Simulation summary

Task: estimate the r2SCAN+rVV10 result for polar orthorhombic (Pca21) Hf0.5Zr0.5O2 with Fe on 12.5% of the cation sites and compensating vacancies on 3.12% of the O sites (stress-free, one quasi-random Hf14Zr14Fe4O62 cell).
Answer: mean qB(Fe) 1.87 e, mean qB(Hf) 2.72 e, mean qB(Zr) 2.68 e and mean qB(O) -1.34 e